First-principles data

Formula; Symmetry; Case; Method; Remark; Result
rock-salt MgO; -; Cu dopant on a Mg site (Cu_Mg), charge -1, atom: Mg with 6 O at 2.00 to 2.11 Å, 4.2 Å from the defect; HSE06 ΔSCF on r2SCAN geometries; "such values missed their lab check, which had only other elements; the frozen core may make Mg's shifts 10 to 20% too large"; Mg 2p core-level shift (CLS) referenced to the ideal bulk crystal -0.56 eV
monoclinic ZrO₂; P2₁/c; N–Mg complex (N_O–Mg_Zr), charge +3, on the O site with 3 Zr at 2.05 to 2.16 Å, atom: Mg with 6 O at 1.96 to 2.24 Å, part of the defect; HSE06 ΔSCF on r2SCAN geometries; "such values missed their lab check, which had only other elements; the frozen core may make Mg's shifts 10 to 20% too large"; Mg 2p core-level binding energy shift relative to substitutional Mg on the Zr site in charge state -2 1.12 eV